r2SCAN predicts that Rh2BeZn (P4/mmm) has an E_f of -0.50 eV/atom.